Calculated properties

Compound; Space group; Case; Functional; Remark; Surface energy [J/m^2]; lab value
FeNi; R-3m; (11-20) surface, 6.3 Å film; SevenNet-l3i5 (machine-learned potential); -; 1.95; -
C4 Si3 Sn1; P3m1, no. 156; (112̄0) slab, slab thickness = 4.8 Å; DFT-PBE; doubtful: it includes the strain energy of another functional's geometry; 2.28; -
Mg3Zn2O5; Immm; (001) surface, 22.5 Å film; WC; doubtful: it includes the strain energy of another functional's geometry; 2.14; -
rock-salt RbF; -; (001) slab, slab thickness = 16.8 Å; SevenNet-l3i5 (machine-learned potential); -; 0.16; -
L12 Zr₃Al; -; (111) slab, slab thickness = 7.6 Å; EAM (force field); -; 1.19; -
alpha-quartz GeO2; P3221; (0001) surface, 9.6 Å film; DFT-PBEsol; doubtful: it includes the strain energy of another functional's geometry; 0.45; -
Ga2 S2 Se1; Imm2, no. 44; (100) slab, slab thickness = 7.5 Å; DFT (LDA); doubtful: it includes the strain energy of another functional's geometry; 0.50; -
As1 In3 P1 Sb1; Cm, no. 8; (010) slab, slab thickness = 4.4 Å; DFT-r2SCAN; -; 0.44; -
hexagonal La₂O₃; P3̄m1, no. 164; (0001) slab, slab thickness = 12.1 Å; DFT-PBE; doubtful: it includes the strain energy of another functional's geometry; 0.61; -
fcc Ni; -; (111) slab, slab thickness = 4.0 Å; DFT-PBEsol; -; 2.28; Ni (Fm-3m): mean surface energy 2.28 J/m² (crystal-vapor)
C1 N4 Si2; Aea2, no. 41; (100) slab, slab thickness = 5.5 Å; PET-OMAD-S (machine-learned potential); -; 1.30; -
Cd1 Mn1 Te2; P3̄m1, no. 164; (112̄0) slab, slab thickness = 4.1 Å; PET-OMat-S (machine-learned potential); -; 0.04; -
baddeleyite-type TaNO; -; (001) slab, slab thickness = 10.3 Å; DFT-PBE; -; 1.60; -
L12 TaCo3; Pm-3m; (111) surface, 10.4 Å film; DFT-PBE; doubtful: it includes the strain energy of another functional's geometry; 2.78; -
Ag1 Al6; R3̄, no. 148; (112̄0) slab, slab thickness = 11.3 Å; EAM (force field); -; 1.11; -
Cu2 Pd1 Pt1; C2/m, no. 12; (010) slab, slab thickness = 6.8 Å; DFT-PBE; -; 1.67; -